When a surface O atom (bonded to Hf, and to Hf of the adsorbate; 0.3 Å below the adsorbate-free surface's top heavy atom) beside the adsorbed product of the step O-H* + O-HfCl3* → (O)2HfCl2* + HCl (earlier: HfCl4 binds at O-H and loses Cl as HCl) on amorphous HfO2 with 6.7 OH per nm² (coverage 0.84 per nm²) is calculated with HSE06 ΔSCF on r2SCAN+rVV10 geometries (remark: its lab check passed, but had no case like this; one small patch, and a learned potential made the glass; the product may have lower forms), the binding energy E$_b$ of the oxygen 1s level with respect to the vacuum level of the surface without adsorbates (calibrated to one measured line) is 534.12 eV and the O 1s chemical shift referenced to the substrate's own O 1s line is -0.23 eV. We ran r2SCAN ΔSCF on r2SCAN+rVV10 geometries on a surface O atom (bonded to H and La, and to Al of the adsorbate; 1.1 Å above the adsorbate-free surface's top heavy atom) beside the adsorbed product of the step O-H* + O-AlMe(OiPr)* → (O)2Al(OiPr)* + CH4 (earlier: AlMe2(OiPr) monomer binds at O-H and loses Me as CH4) on hydroxylated hexagonal La$_2$O$_3$(0001) (10.0 OH/nm²) (adsorbed at a surface density of 0.83 × 10¹⁴ per cm²) (remark: its lab check passed, but had no case like this; one of several forms of this termination; the surface is metastable, as it has a lower form; the product may have lower forms; a little less sure, as it converged slowly) and found that its binding energy E$_b$ of the oxygen 1s level with respect to the vacuum level of the surface without adsorbates (calibrated to one measured line) is 535.64 eV. When an O atom (in C9H21O3Ti; bonded to C and Ti) of reacted Ti(OiPr)4 (split into C9H21O3Ti (on O and Zr) and C3H7O (on Zr)) on bare (-111) surface of monoclinic ZrO$_2$ (adsorbed at a surface density of 0.56 × 10¹⁴ per cm²) is calculated with r2SCAN ΔSCF on r2SCAN+rVV10 geometries (remark: its lab check passed, but had no case like this; other products may be lower), the binding energy E$_b$ of the oxygen 1s level with respect to the vacuum level of the surface without adsorbates (calibrated to one measured line) is 536.50 eV, the O 1s chemical shift referenced to the substrate's own O 1s line is 1.35 eV, the initial-state part of BE(O 1s) − BE(substrate O 1s) is 0.81 eV and the O 1s core-level shift from the substrate line (final-state part only) is 0.54 eV. When an O atom (in C9H17N2O3Ti; bonded to C and O) of the adsorbed product of the step O-Ti(C5H5)(NMe2)2* + O3 → O-Ti(NMe2)2(C5H5O3)* (earlier: TiCp(NMe2)3 binds at O-H and loses NMe2 as HNMe2) on α-cristobalite SiO$_2$(101) surface with 4.9 single silanol groups per nm² (adsorbed at a surface density of 0.61 × 10¹⁴ per cm²) is calculated with r2SCAN ΔSCF on r2SCAN+rVV10 geometries (remark: its lab check passed, but had no case like this; the product may have lower forms; less sure, as electrons probably drifted into a level that the hole pulls down), the binding energy E$_b$ of the oxygen 1s level with respect to the vacuum level of the surface without adsorbates (calibrated to one measured line) is 539.15 eV, the O 1s chemical shift referenced to the substrate's own O 1s line is 1.18 eV and the O 1s core-level shift from the substrate line (final-state part only) is -0.63 eV. When a surface O atom (bonded to Mo of the adsorbate; accepting an H bond from O; 2.0 Å above the adsorbate-free surface's top heavy atom) beside reacted MoF6 (turned into F6MoO (with O from the slab, on Zn)) on hydroxylated wurtzite ZnO(10-10) with 3.0 on-top OH, 3.0 μ-OH and 3.0 H$_2$O per square nanometre (adsorbed at a surface density of 0.75 × 10¹⁴ per cm²) is calculated with r2SCAN ΔSCF on r2SCAN+rVV10 geometries (remark: its lab check passed, but had no case like this; other products may be lower; less sure, as electrons probably drifted into a level that the hole pulls down), the binding energy E$_b$ of the oxygen 1s level with respect to the vacuum level of the surface without adsorbates (calibrated to one measured line) is 536.20 eV, the O 1s chemical shift referenced to the substrate's own O 1s line is 1.25 eV and the O 1s core-level shift from the substrate line (final-state part only) is 0.34 eV. We ran PBEsol ΔSCF on r2SCAN+rVV10 geometries on a surface O atom (bonded to 3 Al; 2.5 Å below the adsorbate-free surface's top heavy atom; one of 2 alike) beside intact adsorbed acetic acid on (1-102) face of alpha-phase Al$_2$O$_3$, hydroxylated to 4.1 terminally bound and 4.1 bridge-bonded OH per nm² (adsorbed at a surface density of 0.82 × 10¹⁴ per cm²) (remark: a bond of the surface opens) and found that its binding energy E$_b$ of the oxygen 1s level with respect to the vacuum level of the surface without adsorbates (calibrated to one measured line) is 534.96 eV and its O 1s chemical shift referenced to the substrate's own O 1s line is -0.91 eV. We ran HSE06 ΔSCF on r2SCAN+rVV10 geometries on a surface O atom (bonded to 3 Ga; 0.1 Å above the adsorbate-free surface's top heavy atom) beside intact adsorbed acetylacetone (enol) on bare β-Ga2O3(010) (coverage 0.73 per nm²) (remark: its lab check passed, but had no case like this; the surface is metastable, as it has a lower form; at best metastable, as a reacted form is lower; a bond of the surface opens) and found that its binding energy E$_b$ of the oxygen 1s level with respect to the vacuum level of the surface without adsorbates (calibrated to one measured line) is 536.38 eV and its O 1s chemical shift referenced to the substrate's own O 1s line is 0.09 eV.